First-principles data

## Sr$_3$InGeN$_2$ (P2$_1$/m)
r2SCAN+rVV10 results
highest plasma frequency: 4.43 eV
ratio of the highest to the middle plasma frequency: 5.8

## La$_3$Ge$_2$Cl$_3$ (C2/m)
r2SCAN+rVV10 results
highest plasma frequency: 3.13 eV
ratio of the highest to the middle plasma frequency: 3.6

## I3 Ir1 Y3 (P6_3/mcm)
r2SCAN+rVV10 results
highest plasma frequency: 2.12 eV
ratio of the highest to the middle plasma frequency: 2.3

## Cs2Mo3S3 (P-6m2)
r2SCAN+rVV10 results
highest plasma frequency: 3.77 eV
ratio of the highest to the middle plasma frequency: 5.5

## Sc$_5$Re$_2$C$_7$ (Cmmm)
r2SCAN+rVV10 results
highest plasma frequency: 3.90 eV
ratio of the highest to the middle plasma frequency: 1.2

## V$_3$AsN (Cmcm)
r2SCAN+rVV10 results
highest plasma frequency: 3.18 eV
ratio of the highest to the middle plasma frequency: 1.0

## La3B2N4 (Immm)
r2SCAN+rVV10 results
highest plasma frequency: 2.95 eV
ratio of the highest to the middle plasma frequency: 1.2

## Y$_3$CI$_4$ (C2/m)
r2SCAN+rVV10 results
highest plasma frequency: 2.74 eV
ratio of the highest to the middle plasma frequency: 4.2

## BaGe$_6$ (Cmcm)
r2SCAN+rVV10 results
highest plasma frequency: 7.33 eV
ratio of the highest to the middle plasma frequency: 4.1

## V4SiSb2 (I4/mcm)
r2SCAN+rVV10 results
highest plasma frequency: 2.35 eV
ratio of the highest to the middle plasma frequency: 1.5

## ZrCoSn (P$\bar{6}$2m)
r2SCAN+rVV10 results
highest plasma frequency: 2.85 eV
ratio of the highest to the middle plasma frequency: 3.3

## CuTa$_2$Se$_5$ (Cmcm)
r2SCAN+rVV10 results
highest plasma frequency: 4.37 eV
ratio of the highest to the middle plasma frequency: 3.1